Computed values

Q: What does r2SCAN meta-GGA give for tetragonal GaInLi₂Se₄ (I4̄, No. 82) (uniaxial [001] strain of +1%)?
A: The volume per atom is 25 Å^3/atom.

Q: What does SCAN+rVV10 give for hexagonal Al₃CoSc₃Ge₂ (P6̄2m, No. 189)?
A: The volume per atom is 17 Å^3/atom.

Q: What does r2SCAN meta-GGA give for rhombohedral Bi₂Pt₂Pd (R3̄m, No. 166) ((0001) plane strained biaxially by -2%)?
A: The volume per atom is 21 Å^3/atom.

Q: What does DFT-LDA give for tetragonal Na₂Cs₂SeIBr (I4mm, No. 107) (remark: doubtful: it relaxed to a cell whose proportions differ from the given one's by over 8%)?
A: The volume per atom is 39 Å^3/atom.

Q: What does r²SCAN+SOC give for tetragonal NiBaPF (P4/nmm, No. 129)?
A: The volume per atom is 19 Å^3/atom.

Q: What does HSE06 hybrid DFT give for tetragonal PdAgSrGe₂ (I4̄m2, No. 119)?
A: The volume per atom is 21 Å^3/atom.

Q: What does HSE12s give for hexagonal Sn₃NbTa₂Se₆ (P6̄2m, No. 189)?
A: The volume per atom is 23 Å^3/atom.

Task: estimate the DFT (PBEsol) result for orthorhombic CdBe₂SSe₂ (Cmc2₁, No. 36).
Answer: volume per atom 19 Å^3/atom

Q: What does BEEF-vdW give for tetragonal GaCd₂AgSe₄ (I4̄2m, No. 121)?
A: The volume per atom is 28 Å^3/atom.

Task: estimate the optB86b-vdW result for tetragonal Pt₈WMo (P4/m, No. 83).
Answer: volume per atom 15 Å^3/atom

Task: estimate the DFT-LDA result for monoclinic AlZn₂Ba₂ (C2/m, No. 12).
Answer: volume per atom 27 Å^3/atom

Task: estimate the HSEsol result for trigonal Zn₂BeTe₃ (P3m1, No. 156) (at 0.5 GPa).
Answer: volume per atom 26 Å^3/atom